Calculated properties

crystal & space group & method & remark & formation energy [eV per atom] \\
\hline
Cu2MgGeSe4 & I-42m, no. 121 & DFT (r2SCAN) & - & -0.58 \\
Fe4TiHf & F-43m, no. 216 & r2SCAN+rVV10 & doubtful & -0.25 \\
AgCu3K2Cs2 & Pmm2, no. 25 & PET-OMAD-S (machine-learned potential) & - & 0.35 \\
Pb3Zn2SeTe4 & R3m & PET-OMAD-S (machine-learned potential) & - & -0.24 \\
Lu2NS & P6_3/mmc, no. 194 & DFT-PBEsol & - & -1.95 \\
AuZnSr2Ba2 & P-4m2, no. 115 & WC & - & -0.10 \\
RbCsH2 & R3m, no. 160 & RPA@r2SCAN & - & -0.25 \\
SnCu2GeTe4 & I-42m, no. 121 & DFT (r2SCAN) & - & -0.05 \\